Relaxed structures from a DFT study of Ta(CO) adsorbed on N-terminated ε-TaN(10-11)

They can include metastable forms and reference structures, such as a clean host or a free molecule. Learned potentials proposed many of the starting structures, and made any amorphous part.

A slab (CN48OTa49, net moment 0.5 μB), relaxed in rev-vdW-DF2 with the first 56 atoms held:
99
Lattice="10.7408 0 0 0 10.4199 0 0 0 25" pbc="T T F"
N 3.712 1.023 6
N 9.083 3.628 6
N 3.712 6.233 6
N 9.083 8.838 6
Ta 5.541 0 6.553
Ta 0.17 2.605 6.553
Ta 5.541 5.21 6.553
Ta 0.17 7.815 6.553
Ta 2.224 0 6.961
N 7.594 0.559 6.961
Ta 7.594 2.605 6.961
N 2.224 3.164 6.961
Ta 2.224 5.21 6.961
N 7.594 5.769 6.961
Ta 7.594 7.815 6.961
N 2.224 8.374 6.961
Ta 9.648 0 7.369
Ta 4.277 2.605 7.369
Ta 9.648 5.21 7.369
Ta 4.277 7.815 7.369
N 0.735 1.023 7.922
N 6.106 3.628 7.922
N 0.735 6.233 7.922
N 6.106 8.838 7.922
N 5.292 1.023 8.447
N 10.662 3.628 8.447
N 5.292 6.233 8.447
N 10.662 8.838 8.447
Ta 7.12 0 9
Ta 1.75 2.605 9
Ta 7.12 5.21 9
Ta 1.75 7.815 9
Ta 3.803 0 9.408
N 9.174 0.559 9.408
Ta 9.174 2.605 9.408
N 3.803 3.164 9.408
Ta 3.803 5.21 9.408
N 9.174 5.769 9.408
Ta 9.174 7.815 9.408
N 3.803 8.374 9.408
Ta 0.486 0 9.816
Ta 5.857 2.605 9.816
Ta 0.486 5.21 9.816
Ta 5.857 7.815 9.816
N 2.315 1.023 10.369
N 7.685 3.628 10.369
N 2.315 6.233 10.369
N 7.685 8.838 10.369
N 6.872 1.023 10.894
N 1.501 3.628 10.894
N 6.872 6.233 10.894
N 1.501 8.838 10.894
Ta 8.7 0 11.447
Ta 3.33 2.605 11.447
Ta 8.7 5.21 11.447
Ta 3.33 7.815 11.447
N 5.387 8.373 11.841
N 0.015 0.546 11.855
Ta 0.025 2.586 11.851
N 5.383 3.163 11.859
Ta 5.391 5.202 11.859
N 0.003 5.755 11.863
Ta 0.021 7.797 11.852
Ta 5.392 10.412 11.859
Ta 2.068 0.009 12.266
Ta 7.439 2.607 12.271
Ta 2.045 5.201 12.273
Ta 7.437 7.803 12.266
N 3.904 1.022 12.803
N 9.286 3.615 12.799
N 3.879 6.23 12.791
N 9.266 8.842 12.777
N 8.411 0.995 13.326
N 3.04 8.829 13.328
N 3.051 3.621 13.35
N 8.425 6.188 13.357
Ta 4.971 2.632 13.941
Ta 10.316 5.161 13.947
Ta 4.904 7.847 13.876
Ta 10.353 10.405 13.925
Ta 6.869 0.035 14.309
N 1.64 0.581 14.319
Ta 1.505 2.587 14.269
N 7.018 3.173 14.333
Ta 6.895 5.172 14.321
Ta 1.525 7.794 14.256
N 6.973 8.405 14.311
N 1.599 5.763 14.357
Ta 3.732 0.04 14.613
Ta 9.097 2.579 14.602
Ta 3.689 5.284 14.594
Ta 9.094 7.843 14.633
N 0.065 8.773 15.138
N 5.374 1.019 15.166
N 0 3.513 15.172
N 5.35 6.248 15.323
O 9.543 6.122 15.859
C 8.24 6.358 16.083
Ta 6.636 7.508 16.129
